DFT results

crystal; space group; method; remark; result
I4/mmm Ca4As2O(101) on P-3m1 Mg3Sb2(0001), fit 3; -; r2SCAN+rVV10; -; "interface separation energy 1.30 J m⁻²; closest atomic contact across the interface 2.61 Å; interfacial dipole energy -1.01 eV"
TiSi(001) (Pnma) grown on Ba2ZrO4(110) (I4/mmm); -; r2SCAN+rVV10; -; "closest atomic contact across the interface 1.76 Å; interfacial dipole energy 1.72 eV"
Al(100) (Fm-3m) contact on Ca3Ti2O7(100) (Cmc21); -; r2SCAN+rVV10 with HSE06 band edges; this method failed a lab check: a barrier's change between two metals on one substrate; "electron barrier height 0.203 eV; hole barrier height 3.83 eV"
I41/amd Sn(100) on P63/mmc Ti2AlN(0001), fit 3; -; r2SCAN+rVV10; -; "interface separation energy 3.38 J m⁻²; closest atomic contact across the interface 2.77 Å; contact potential difference V_CPD -0.803 eV"
Nb3Pt(110) (Pm-3n) grown on RuAl(110) (Pm-3m), coincidence cell 4; -; r2SCAN+rVV10; -; "interface separation energy 4.76 J m⁻²; closest atomic contact across the interface 2.47 Å; contact potential difference V_CPD -0.721 eV"
Au(001) coating on PbWO4(101); -; r2SCAN+rVV10; -; vertical distance across the interface 2.56 Å
I4/mmm Ba4As2O(001) on F-43m InP(100); -; r2SCAN+rVV10; -; "interface separation energy 1.09 J m⁻²; closest atomic contact across the interface 2.58 Å; interfacial dipole energy -1.28 eV"
P42/mnm GeO2(110) on Imma BaPbO3(001), fit 3; -; r2SCAN+rVV10; -; "interface separation energy 2.16 J m⁻²; closest atomic contact across the interface 1.83 Å; interfacial dipole energy 1.76 eV"
Pt(111) (Fm-3m) grown on ThSiO4(100) (I41/amd); -; r2SCAN+rVV10; this method failed a lab check: work of separation; interface separation energy 1.24 J m⁻²
tetragonal LiTiAl6; P4/mmm, no. 123; r²SCAN; -; "crystallographic density Dx 2.86 g/cm^3; E_hull (compound itself excluded from the hull) -11 meV atom⁻¹; atomization energy per atom 3.76 eV/atom; D(EF) 0.28 per eV per atom"
YAg(100) (Pm-3m) grown on LaOS(110) (Cmce); -; r2SCAN+rVV10; this method failed a lab check: work of separation; interface separation energy 3.50 J m⁻²
CaZrO3(010) (Pnma) on Ge(100) (Fd-3m); -; r2SCAN+rVV10 with HSE06 band edges; -; "VBO (film relative to the substrate) -3.65 eV; CBO (film relative to the substrate) 1.32 eV"
Mo3Ge(110) (Pm-3n) grown on BeSiN2(010) (Pna21); -; r2SCAN+rVV10; -; "closest atomic contact across the interface 1.98 Å; interfacial dipole energy -0.616 eV"
Ga deposited on In2AsP(110); -; r²SCAN; -; interface energy 0.502 J m⁻²
Li2O(111) (Fm-3m) grown on BiNbO4(010) (Pnna); -; r2SCAN+rVV10; -; "interface separation energy 1.25 J m⁻²; closest atomic contact across the interface 1.78 Å; interfacial dipole energy -0.752 eV"
Al(111) (Fm-3m) grown on PrH2(111) (Fm-3m); -; r2SCAN+rVV10; -; "interface separation energy 1.47 J m⁻²; closest atomic contact across the interface 1.90 Å; contact potential difference V_CPD 1.32 eV"
β-silicon triboride; -; r²SCAN; -; net magnetic moment μ 0.0 μB/atom
Ru(0001) (P63/mmc) contact on Y2SiO5(11-1) (C2/c); -; r2SCAN+rVV10 with HSE06 band edges; this method failed a lab check: a barrier's change between two metals on one substrate; "electron barrier height 2.70 eV; hole barrier height 3.86 eV"
BaSe3(001) (P-421m) on NaHF2(01-12) (R-3m); -; r2SCAN+rVV10 with HSE06 band edges; -; "VBO (film relative to the substrate) 3.45 eV; CBO (film relative to the substrate) -4.10 eV"
ZrSi(010) (Cmcm) grown on Rh2S3(100) (Pbcn); -; r2SCAN+rVV10; this method failed a lab check: work of separation; interface separation energy 1.83 J m⁻²
Pd16S7(110) (I-43m) grown on W(110) (Im-3m); -; r2SCAN+rVV10; -; "interface separation energy 4.28 J m⁻²; closest atomic contact across the interface 2.47 Å; contact potential difference V_CPD -0.172 eV"
baddeleyite-type scandium oxyfluoride; -; r²SCAN; -; bulk elastic modulus 156 GPa
Sr2Si(001) (Pnma) on Sr2Sn(001) (Pnma); -; r2SCAN+rVV10 with HSE06 band edges; -; "VBO (film relative to the substrate) -0.436 eV; CBO (film relative to the substrate) -0.172 eV"
SrSn(010) (Cmcm) contact on Sr2Nb2O7(010) (Cmc21); -; r2SCAN+rVV10 with HSE06 band edges; this method failed a lab check: a barrier's change between two metals on one substrate; "electron barrier height 0.0184 eV; hole barrier height 4.03 eV"